Simulation summary

Compound; Space group; Case; Theory; Remark; Transition level above the bulk valence band (+1/-1, at the core) [eV]
GaAs; F-43m; Ge on As's site at the As core of the perfect 60° dislocation, Burgers vector 1/2⟨110⟩, line along ⟨110⟩, glide plane (111), core structure: glide set, with a 5/7 ring and a single period, one defect per 16.0 Å of line; HSE06 on r²SCAN geometries; "not checked against measurements; includes the potential of a charged line, which depends on the cell"; 0.94
InP; #216; substitutional Te on the P site at the P-core 90° Shockley partial, Burgers vector 1/6⟨112⟩, line along ⟨110⟩, glide plane (111), core structure: glide set, with the double-period reconstruction, one defect per 16.7 Å of line; DFT-r2SCAN; "not checked against measurements; includes the potential of a charged line, which depends on the cell"; 0.65